Computed values

HSE06 hybrid DFT run on Sr2La2CoW2O12 in R-3m, no. 166, (0001) face, top layer Sr, then 3 O, from the bulk band edges finished: ionization potential (IP) = 4.6 eV
HSE06 hybrid DFT run on anorpiment (As2S3) in P-1, (001) surface, ending in S over As, S, As, S and S, from the bulk band edges finished: ionization potential (IP) = 6.0 eV